Computed values

RbLuO2 [R-3m] by HSE06 -> calculated minimum direct band gap 5.14 eV
LiLaS₂ [Pmmn, #59] by HSE06 -> calculated minimum direct band gap 2.41 eV, theoretical density 3.94 g/cc
Rb2TiBr6 [Fm-3m] by HSE06 -> calculated minimum direct band gap 2.63 eV
GaAl₄As₅ [Cc, #9] by HSE06 -> calculated minimum direct band gap 2.23 eV
Ba₃Fe₂O₆ [Imm2, #44] by r2SCAN -> calculated minimum direct band gap 0.82 eV
CsLiSO4 [Pna21] by r2SCAN0 -> calculated minimum direct band gap 8.42 eV, theoretical density 3.50 g/cc, ΔE vs. competing phases -19 meV/atom
Li2Mg4GeAs2 [Imm2] by HSE06 -> calculated minimum direct band gap 1.18 eV
Ba₃In₂P₄ [C2/c, #15] by r2SCAN -> calculated minimum direct band gap 1.53 eV
SrMgO₂ [P4/nmm, #129] by HSE06 -> calculated minimum direct band gap 5.00 eV, theoretical density 4.38 g/cc
Eu₂CoSi₂O₇ [P4̄2₁m, #113] by r2SCANh -> calculated minimum direct band gap 1.37 eV, theoretical density 5.35 g/cc
Cs₅SbI₂ [P4/mmm, #123] by HSE06 -> calculated minimum direct band gap 0.47 eV
SbTeI [P3m1] by HSE06 -> calculated minimum direct band gap 1.23 eV